CaZnO2 in Pnma
functional: PBEsol
bulk modulus B: 113 GPa

Ti3ZnCo2 in P4/mmm
functional: PBEsol
bulk modulus B: 166 GPa

RuNi4Al5 in P4/mmm
functional: PBEsol
bulk modulus B: 180 GPa

Hf2ZrN in Cmmm
functional: HSE06
bulk modulus B: 146 GPa

Sr2CuIrIn4 in Amm2, No. 38
functional: PBEsol
bulk modulus B: 56 GPa

Nb3Al5 in Cmmm, No. 65
functional: SevenNet-0 (machine-learned potential)
remark: doubtful: it relaxed to a cell whose proportions differ from the given one's by over 8%
bulk modulus B: 145 GPa

BaScAu2 in P4/mmm, No. 123
functional: PBEsol
bulk modulus B: 66 GPa

BaInSiH in P3m1, No. 156
functional: PET-OMAD-S (machine-learned potential)
bulk modulus B: 46 GPa

Al5P4As in I-4m2, No. 119
functional: GFN1-xTB (tight binding)
bulk modulus B: 69 GPa

Sr2BaCd in P4mm, No. 99
functional: PBEsol
bulk modulus B: 16 GPa

In6NPSb4 in Pmm2, No. 25
functional: PET-OMat-S (machine-learned potential)
bulk modulus B: 44 GPa

Sn3PbGe2Si2 in C2, No. 5
functional: PET-OMAD-S (machine-learned potential)
bulk modulus B: 51 GPa

Sc4Te5Se in C2, No. 5
functional: PET-OMAD-S (machine-learned potential)
bulk modulus B: 52 GPa

Mg2BeP2 in P3m1, No. 156
functional: PBEsol
bulk modulus B: 68 GPa

TaCoRh2 in P4/mmm, No. 123
functional: MACE-MPA-0 (machine-learned potential)
bulk modulus B: 270 GPa

K4Cu4Se3S in Imm2, No. 44
functional: PET-MAD-S 1.6 (machine-learned potential)
bulk modulus B: 39 GPa